Simulation summary

formula  symmetry  functional  result  lab value
AgCaF3  R3c  r2SCAN+rVV10  density 4.49 g/cm3; energy relative to competing phases 87 meV atom⁻¹; cohesive energy (E_coh) 4.56 eV per atom  -
ordered TlI0.5Br0.5  Pmma  r2SCAN+rVV10  density 7.18 g/cm3; energy relative to competing phases 19 meV atom⁻¹; cohesive energy (E_coh) 2.73 eV per atom  -
Ho2Ge2O7 (holmium pyrogermanate)  P41212  DFT (r2SCAN)  density 6.88 g/cm3; energy relative to competing phases 12 meV atom⁻¹  -
titanium tin carbide MAX phase  P63/mmc  DFT-PBEsol  density 6.47 g/cm3; density of states at the Fermi level 0.45 per eV per atom  density = 6.36 g/cm³ (211 MAX phase, theoretical density from lattice parameters)
NaAgF2  R-3m  DFT (r2SCAN)  density 4.69 g/cm3; energy relative to competing phases 22 meV atom⁻¹; cohesive energy (E_coh) 3.46 eV per atom  -
LaBi2O4I  P4/mmm  DFT (r2SCAN)  density 7.89 g/cm3; energy relative to competing phases -65 meV atom⁻¹  -
Ba2CdTeO6  Fm-3m  r2SCAN+rVV10  density 7.00 g/cm3; energy relative to competing phases -77 meV atom⁻¹; cohesive energy (E_coh) 4.79 eV per atom  -
LiIrSn2  Fm-3m  DFT-PBEsol  density 10.48 g/cm3; density of states at the Fermi level 0.34 per eV per atom  -
NbIBrCl3  P21  r2SCAN+rVV10  density 3.49 g/cm3; energy relative to competing phases 57 meV atom⁻¹; cohesive energy (E_coh) 3.47 eV per atom  -
SrAl2SiP  P3m1  DFT (r2SCAN)  density 3.04 g/cm3; energy relative to competing phases 99 meV atom⁻¹; cohesive energy (E_coh) 3.94 eV per atom; density of states at the Fermi level 0.26 per eV per atom  -
BaSi3  P21/m  r2SCAN+rVV10  density 3.81 g/cm3; energy relative to competing phases 90 meV atom⁻¹; cohesive energy (E_coh) 4.43 eV per atom; density of states at the Fermi level 0.23 per eV per atom  -
Cs2BaO2  Pbcn  r2SCAN+rVV10  density 5.26 g/cm3; energy relative to competing phases 48 meV atom⁻¹; cohesive energy (E_coh) 3.70 eV per atom  -
RbAu (rubidium auride)  Fm-3m  r2SCAN+rVV10  density 5.85 g/cm3; energy relative to competing phases 111 meV atom⁻¹; cohesive energy (E_coh) 2.47 eV per atom  RbAu (CsCl type, Pm-3m): density = 6.78 g/cm³
BaCu2  P6/mmm  DFT (r2SCAN)  density 5.96 g/cm3; energy relative to competing phases 39 meV atom⁻¹; cohesive energy (E_coh) 3.26 eV per atom; density of states at the Fermi level 0.44 per eV per atom  -
B2 LaZn  -  DFT (r2SCAN)  density 6.42 g/cm3; energy relative to competing phases -8 meV atom⁻¹; cohesive energy (E_coh) 3.03 eV per atom; density of states at the Fermi level 0.98 per eV per atom  -
CaPd3  Pm-3m  DFT (r2SCAN)  density 8.74 g/cm3; energy relative to competing phases 49 meV atom⁻¹; cohesive energy (E_coh) 4.12 eV per atom; density of states at the Fermi level 0.72 per eV per atom  -